DFT results

AlAsO4 in P3121, at 600 K by r²SCAN => κ_ph 2.3 W m⁻¹ K⁻¹, κ_L (isotopically pure) 2.3 W m⁻¹ K⁻¹, lattice thermal conductivity at a crystallite size of 100 nm 2.0 W m⁻¹ K⁻¹, thermal diffusivity of the lattice 0.88 mm²/s, isochoric heat capacity Cv 2.63 MJ/(m³ K), anharmonic linewidth/frequency (heat-capacity-weighted, %) 4.8
Ag2BeGeSe4 in I-4, at 300 K by r²SCAN => phononic part of the thermal conductivity for heat flow along the crystallographic a axis 0.88 W m⁻¹ K⁻¹, κ_L,b 0.88 W m⁻¹ K⁻¹, phonon thermal conductivity parallel to c 0.63 W m⁻¹ K⁻¹
Ba4OF6 in P42/nmc, at 300 K by r²SCAN => κ_ph 4.1 W m⁻¹ K⁻¹, κ_L (isotopically pure) 4.1 W m⁻¹ K⁻¹, lattice thermal conductivity at a crystallite size of 100 nm 2.6 W m⁻¹ K⁻¹, thermal diffusivity of the lattice 2.3 mm²/s, isochoric heat capacity Cv 1.79 MJ/(m³ K), anharmonic linewidth/frequency (heat-capacity-weighted, %) 3.2
magnesium arsenide (MgAs2) in I4_122, #98, 600 K by r²SCAN => phononic part of the thermal conductivity for heat flow along the crystallographic a axis 2.9 W m⁻¹ K⁻¹, κ_L,b 2.9 W m⁻¹ K⁻¹, phonon thermal conductivity parallel to c 4.3 W m⁻¹ K⁻¹
BaFe(SeO4)2 in P-1, #2, 600 K by r²SCAN+U => phononic part of the thermal conductivity for heat flow along the crystallographic a axis 1.4 W m⁻¹ K⁻¹, κ_L,b 1.4 W m⁻¹ K⁻¹, phonon thermal conductivity parallel to c 0.99 W m⁻¹ K⁻¹
fairfieldite (Ca2Mn(PO4)2·2H2O), 600 K by r²SCAN+U => phononic part of the thermal conductivity for heat flow along the crystallographic a axis 2.3 W m⁻¹ K⁻¹, κ_L,b 2.0 W m⁻¹ K⁻¹, phonon thermal conductivity parallel to c 1.9 W m⁻¹ K⁻¹
BiI3 in P-31m, at 300 K by r²SCAN+rVV10 => κ_ph 0.53 W m⁻¹ K⁻¹, κ_L (isotopically pure) 0.53 W m⁻¹ K⁻¹, lattice thermal conductivity at a crystallite size of 100 nm 0.46 W m⁻¹ K⁻¹, thermal diffusivity of the lattice 0.56 mm²/s, isochoric heat capacity Cv 0.95 MJ/(m³ K), anharmonic linewidth/frequency (heat-capacity-weighted, %) 4.1
lutetium tungsten oxide (Lu2WO6) in P2/c, #13, 600 K by r²SCAN => κ_ph 2.8 W m⁻¹ K⁻¹, κ_L (isotopically pure) 2.8 W m⁻¹ K⁻¹, lattice thermal conductivity at a crystallite size of 100 nm 2.3 W m⁻¹ K⁻¹, thermal diffusivity of the lattice 0.87 mm²/s, isochoric heat capacity Cv 3.21 MJ/(m³ K), anharmonic linewidth/frequency (heat-capacity-weighted, %) 4.3
buetschliite-type K2Mn(SeO3)2, 300 K by r²SCAN+U => κ_ph 1.4 W m⁻¹ K⁻¹, κ_L (isotopically pure) 1.4 W m⁻¹ K⁻¹, lattice thermal conductivity at a crystallite size of 100 nm 1.3 W m⁻¹ K⁻¹, thermal diffusivity of the lattice 0.65 mm²/s, isochoric heat capacity Cv 2.17 MJ/(m³ K), anharmonic linewidth/frequency (heat-capacity-weighted, %) 6.5
Na2Dy2B2TeO10 in P2_1/c, #14, 300 K by r²SCAN => κ_ph 3.3 W m⁻¹ K⁻¹, κ_L (isotopically pure) 3.3 W m⁻¹ K⁻¹, lattice thermal conductivity at a crystallite size of 100 nm 2.3 W m⁻¹ K⁻¹, thermal diffusivity of the lattice 1.3 mm²/s, isochoric heat capacity Cv 2.42 MJ/(m³ K), anharmonic linewidth/frequency (heat-capacity-weighted, %) 2.5
aluminum titanium oxide (Al4TiO8) in C2/m, #12, 600 K by r²SCAN => phononic part of the thermal conductivity for heat flow along the crystallographic a axis 5.3 W m⁻¹ K⁻¹, κ_L,b 14 W m⁻¹ K⁻¹, phonon thermal conductivity parallel to c 6.6 W m⁻¹ K⁻¹
PrBi2O4I in P4/mmm, #123, 300 K by r²SCAN => phononic part of the thermal conductivity for heat flow along the crystallographic a axis 7.1 W m⁻¹ K⁻¹, κ_L,b 7.1 W m⁻¹ K⁻¹, phonon thermal conductivity parallel to c 1.3 W m⁻¹ K⁻¹